First-principles data

- SnAu2F8 in P-1, sheet, 1 layer: HISS VBM depth below vacuum 10.93 eV
- Mg2TaN3, (100)-oriented film, ~10 Å thick ({11-20} of the parent hexagonal lattice), outermost Mg replaced by Cd: DFT-HSE06 VBM depth below vacuum 5.57 eV
- MgCdSSe in Pmn2_1, orthorhombic, (100) facet, slab thickness = 10.4 Å: DFT-r2SCAN VBM depth below vacuum 6.30 eV
- MgTe, (010) film, about 14 Å thick, with Se for the outermost Te: DFT (LDA) VBM depth below vacuum 5.79 eV
- yttrium monoaluminate (YAlO3) in Pmc2_1, orthorhombic, (110) facet, slab thickness = 11.8 Å: DFT-PBEsol VBM depth below vacuum 6.06 eV
- NaLiBe2As2 in P-3m1, (11-20) surface, 3.8 Å film: DFT-r2SCAN VBM depth below vacuum 4.21 eV
- AgTlI2 in I4/mcm, tetragonal, (100) facet, slab thickness = 12.3 Å: DFT-r2SCAN VBM depth below vacuum 6.20 eV
- SnGe2Se2Te in Cmc2_1, orthorhombic, (110) facet, slab thickness = 5.7 Å: DFT-PBEsol VBM depth below vacuum 4.27 eV
- Ca2MnBr6 in C2/m, monoclinic, 2D form, thickness 1 layer: DFT (LDA) VBM depth below vacuum 6.37 eV
- InGa2P2Sb in Cm, monoclinic, (010) facet, slab thickness = 4.1 Å: r2SCAN+D4+SOC VBM depth below vacuum 5.46 eV
- CuCdAlS3 in Cm, monoclinic, (010) facet, slab thickness = 5.7 Å: BEEF-vdW VBM depth below vacuum 5.45 eV
- Sb6SeTe8 in C2/m, sheet, 2 layers: HISS VBM depth below vacuum 5.11 eV
- Cu2CrS4 in P-42m, sheet, 1 layer: r2SCAN+rVV10 VBM depth below vacuum 5.57 eV
- Al2Ge2O7 in C2/c, monoclinic, (001) facet, slab thickness = 9.1 Å: DFT-r2SCAN VBM depth below vacuum 8.29 eV
- barite (barium sulphate), (100) facet, slab thickness = 13.3 Å: optB88-vdW VBM depth below vacuum 4.95 eV
- B3PAsSb in Cm, monoclinic, (010) facet, slab thickness = 8.5 Å: DFT-HSE06 VBM depth below vacuum 5.75 eV
- Li2O in P42/mnm, (001) surface, 10.7 Å film: DFT-HSE06 VBM depth below vacuum 5.82 eV
- GaAl4As3Sb2 in I-4m2, tetragonal, (100) facet, slab thickness = 8.3 Å: DFT-HSE06 VBM depth below vacuum 5.34 eV
- In6P5As in C2, monoclinic, (100) facet, slab thickness = 12.5 Å: HISS VBM depth below vacuum 5.80 eV
- MgZn3O4, (100) film, about 11 Å thick, with Sn for the outermost Zn: HSE12 VBM depth below vacuum 5.32 eV
- Hf2ZrS4Se2 in C2, monoclinic, 2D form, N = 3 layers: DFT-r2SCAN VBM depth below vacuum 6.37 eV
- TiSnS4 in P21/c, (001) surface, 12.2 Å film: OFR2 VBM depth below vacuum 5.36 eV
- Ca2MgSe3 in Immm, orthorhombic, (100) facet, slab thickness = 6.1 Å: DFT (LDA) VBM depth below vacuum 4.23 eV
- ordered In0.75Ga0.25As in P3m1, trigonal, (11-20) facet, slab thickness = 10.5 Å: HISS+SOC VBM depth below vacuum 5.52 eV
- BaMgBi2 in P4/nmm, tetragonal, (100) facet, slab thickness = 9.3 Å: TASK VBM depth below vacuum 3.25 eV
- Ag2B2SSe3 in C2, monoclinic, (100) facet, slab thickness = 9.0 Å: vdW-DF-cx VBM depth below vacuum 5.55 eV
- TaMoO4 in I41md, (100) surface, 6.9 Å film: HISS VBM depth below vacuum 5.46 eV
- RbInPo in Cmcm, (110) surface, 8.9 Å film: DFT-HSE06 VBM depth below vacuum 4.31 eV
- In3Al2As4Sb in Imm2, orthorhombic, (010) facet, slab thickness = 6.4 Å: DFT-r2SCAN VBM depth below vacuum 4.88 eV
- cesium magnesium tribromide (CsMgBr3) in P6_3/mmc, hexagonal, (10-10) facet, slab thickness = 6.5 Å: DFT-r2SCAN VBM depth below vacuum 6.06 eV
- InAl2Sb3 in C2, monoclinic, (100) facet, slab thickness = 20.0 Å: MS-PBEl VBM depth below vacuum 4.77 eV
- RbTlI2 in R3m, rhombohedral, (11-20) facet, slab thickness = 7.4 Å: TASK VBM depth below vacuum 5.31 eV